Calculated properties

TiMo5(101) in P4/mmm, t_film = 9.0 Å by MACE-MPA-0 (machine-learned potential) => γ_surf 3.1 J m-2
ordered PbS0.2Se0.4Te0.4(11-20) in R3m, t_film = 6.6 Å by PBEsol => electron affinity 4.1 eV
ordered InAs0.125P0.375Sb0.5 in P3m1 by PET-OMAD-S (machine-learned potential) => G_H 21.27 GPa, VRH-averaged elastic modulus E 55.70 GPa, elastic stiffness constant C11 77.20 GPa, elastic stiffness constant C12 38.59 GPa, elastic stiffness constant C13 27.15 GPa, elastic stiffness constant C33 99.35 GPa
Ni2B (dinickel boride) in I4/mcm, (100)-oriented surface, t_film = 7.4 Å by LDA => mean density of states in a window of roughly ±0.2 eV centred on E_F 0.682 states/eV per atom